| Compound | Space group | Method | Energy release (−ΔE) on reactive uptake of O₂ [eV per molecule] | Relative mass taken up as O₂ in the first step [%] |
|---|---|---|---|---|
| ZnTiN2 | I-42d | r2SCAN | 6.07 | 34.0 |